Simulation summary

Task: estimate the r2SCAN meta-GGA result for Nb2VGe6 (C222).
Answer: magnetic moment 0.00 μB per atom

Task: estimate the r²SCAN+U result for MgCr2O6 (Amm2).
Answer: magnetic moment 0.22 μB per atom